Calculated properties

tetragonal YB₄ (yttrium tetraboride) [P4/mbm], interstitial Ga (Gaᵢ)
functional: r2SCAN
volume occupied by a single inserted Ga atom: 13.8 Å^3
ΔM_tot of the cell on adding one Ga atom: 0.00 Bohr magnetons

orthorhombic Pt₅Co₃ [Cmmm], interstitial Ga (Gaᵢ)
functional: r2SCAN
remark: with one Co atom pushed out of its site
volume occupied by a single inserted Ga atom: 15.0 Å^3

monoclinic Pt₅Ge [C2/m], interstitial Ga (Gaᵢ)
functional: r2SCAN
remark: with one Ge atom pushed out of its site
volume occupied by a single inserted Ga atom: 24.8 Å^3

monoclinic Ni₈La₁₅O₃₂ [Cm], interstitial Ga (Gaᵢ)
functional: r2SCAN
volume occupied by a single inserted Ga atom: 21.4 Å^3
ΔM_tot of the cell on adding one Ga atom: 3 Bohr magnetons

Ti2Ge3Si [C2221], interstitial Ga
functional: r2SCAN
volume occupied by a single inserted Ga atom: 25.1 Å^3
ΔM_tot of the cell on adding one Ga atom: 0.00 Bohr magnetons

rhombohedral NbZr₃C₄ [R-3m], interstitial Ga (Gaᵢ)
functional: r2SCAN
remark: with one C atom pushed out of its site
volume occupied by a single inserted Ga atom: 21.7 Å^3